{"formula": "magnesium niobium bromide MgNbBr6", "sg": "P-31c, #163", "xc": "r²SCAN+rVV10", "calculated E_g [eV]": 0.25}
{"formula": "plutonium cobalt boride PuCo2B2", "sg": "I4/mmm, #139", "xc": "DFT (PBEsol)", "calculated E_g [eV]": 0.00}
{"formula": "MnSi17N24", "sg": "Pm, #6", "xc": "hybrid DFT (HSE06)", "calculated E_g [eV]": 1.99}
{"formula": "CuGaTeS", "sg": "I212121", "xc": "hybrid DFT (HSE06)", "calculated E_g [eV]": 1.32}
{"formula": "TlB15As8P8", "sg": "C2", "xc": "r²SCANh", "calculated E_g [eV]": 1.00}
{"formula": "Ge23RuO48", "sg": "C2, #5", "xc": "r²SCANh", "calculated E_g [eV]": 2.46}
{"formula": "Rb-Na-Hg compound RbNaHg4", "sg": "P6/mmm, #191", "xc": "r²SCAN+rVV10", "calculated E_g [eV]": 0.00}
{"formula": "chalcopyrite GaAlAs2", "sg": "I-42d", "xc": "DFT (r2SCAN)", "calculated E_g [eV]": 1.80}
{"formula": "AgCuIn2Te2S2", "sg": "C2, #5", "xc": "hybrid DFT (HSE06)", "calculated E_g [eV]": 0.92}
{"formula": "AgCu2SbSe4", "sg": "I-42m, #121", "xc": "hybrid DFT (HSE06)", "calculated E_g [eV]": 0.29}
{"formula": "zirconium platinum antimonide Zr3Pt3Sb4", "sg": "I-43d, #220", "xc": "HSEsol", "calculated E_g [eV]": 1.12}
{"formula": "magnesium fluoride MgF2", "sg": "Pbca, #61", "xc": "DD-RSH-CAM", "calculated E_g [eV]": 13.60, "expt.": "MgF2 (P42/mnm): optical gap = 11.8 eV (single crystal)"}